{"compound": "H-covered Si(001)-2×1, with one C atom just under the site", "system": "reaction PH3(g) + H* → PH2* + H2(g) (exchange with a surface group; the two bonds swap partners) at a surface Si atom, 2.36 nm² cell", "method": "r2SCAN+rVV10", "transition-state interatomic distance of the P–Si bond made in the reaction [Å]": 2.31, "d(H–H) at the TS (bond formed) [Å]": 1.25, "TS bond length of the P–H bond that is cleaved [Å]": 1.53, "TS bond length of the Si–H bond that is cleaved [Å]": 1.85, "lower bound on ν_imag at the transition state [1/cm]": 1349}
{"compound": "pristine Si(100) with tilted dimers in a p(2×2) arrangement", "system": "reaction PH2(tBu) → PH(tBu)* + H* (PH2(tBu) = (tert-butyl)phosphine), 1.18 nm² surface unit cell", "method": "r2SCAN+rVV10", "dTS(P–Si) of the bond formed in the reaction [Å]": 2.26, "dTS(H–Si) of the bond formed in the reaction [Å]": 1.82, "dTS(P–H) of the bond cleaved in the reaction [Å]": 1.76, "TS imaginary frequency (lower bound) [1/cm]": 901, "ZPE contribution to the energy of the transition state measured from the separated reactants [eV]": -0.07}